{"formula": "trigonal Cs₂NaCoH₆", "sg": "P-3m1, trigonal", "xc": "r²SCAN", "average Bader volume per Cs atom [Å3]": 42.0, "average Bader volume per Na atom [Å3]": 10.2, "average Bader volume per Co atom [Å3]": 11.5, "average Bader volume per H atom [Å3]": 12.1}
{"formula": "monoclinic HfZrFeSi₂", "sg": "C2/m, monoclinic", "xc": "r²SCAN", "average Bader volume per Hf atom [Å3]": 15.5, "average Bader volume per Zr atom [Å3]": 13.8, "average Bader volume per Fe atom [Å3]": 13.7, "average Bader volume per Si atom [Å3]": 18.5}
{"formula": "orthorhombic Sr₂ZnBiSb", "sg": "Cmc2₁, orthorhombic", "xc": "r2SCAN+rVV10", "average Bader volume per Sr atom [Å3]": 21.3, "average Bader volume per Zn atom [Å3]": 20.1, "average Bader volume per Bi atom [Å3]": 53.3, "average Bader volume per Sb atom [Å3]": 45.6}
{"formula": "tetragonal ZrTa₄Ru₅", "sg": "P4/mmm, tetragonal", "xc": "r²SCAN", "average Bader volume per Zr atom [Å3]": 14.3, "average Bader volume per Ta atom [Å3]": 13.3, "average Bader volume per Ru atom [Å3]": 18.8}
{"formula": "tetragonal YSc₂MgN", "sg": "P4/mmm, tetragonal", "xc": "r²SCAN", "average Bader volume per Y atom [Å3]": 19.5, "average Bader volume per Sc atom [Å3]": 16.2, "average Bader volume per Mg atom [Å3]": 31.5, "average Bader volume per N atom [Å3]": 16.4}
{"formula": "orthorhombic NH₄TiOF₃", "sg": "Pma2, orthorhombic", "xc": "r2SCAN+rVV10", "average Bader volume per N atom [Å3]": 14.4, "average Bader volume per H atom [Å3]": 2.5, "average Bader volume per Ti atom [Å3]": 6.6, "average Bader volume per O atom [Å3]": 14.1, "average Bader volume per F atom [Å3]": 14.3}
{"formula": "orthorhombic Pd₅Ag", "sg": "Pmmn, orthorhombic", "xc": "r²SCAN", "average Bader volume per Pd atom [Å3]": 15.4, "average Bader volume per Ag atom [Å3]": 14.8}
{"formula": "orthorhombic K₂TlHgBr₅", "sg": "Cmc2₁, orthorhombic", "xc": "r2SCAN+rVV10", "average Bader volume per K atom [Å3]": 22.5, "average Bader volume per Tl atom [Å3]": 34.6, "average Bader volume per Hg atom [Å3]": 21.9, "average Bader volume per Br atom [Å3]": 39.9}
{"formula": "orthorhombic Sr₂NpO₄", "sg": "Pbam, orthorhombic", "xc": "r2SCAN+U", "average Bader volume per Sr atom [Å3]": 17.0, "average Bader volume per Np atom [Å3]": 17.0, "average Bader volume per O atom [Å3]": 15.9}
{"formula": "tetragonal NbPd₅Al", "sg": "P4/mmm, tetragonal", "xc": "r²SCAN", "average Bader volume per Nb atom [Å3]": 12.9, "average Bader volume per Pd atom [Å3]": 18.1, "average Bader volume per Al atom [Å3]": 5.6}
{"formula": "monoclinic CaAgSb", "sg": "P2₁/m, monoclinic", "xc": "r2SCAN+rVV10", "average Bader volume per Ca atom [Å3]": 14.6, "average Bader volume per Ag atom [Å3]": 23.0, "average Bader volume per Sb atom [Å3]": 35.7}
{"formula": "Na4PtO4", "sg": "C2/m", "xc": "r²SCAN", "average Bader volume per Na atom [Å3]": 8.4, "average Bader volume per Pt atom [Å3]": 22.5, "average Bader volume per O atom [Å3]": 15.9}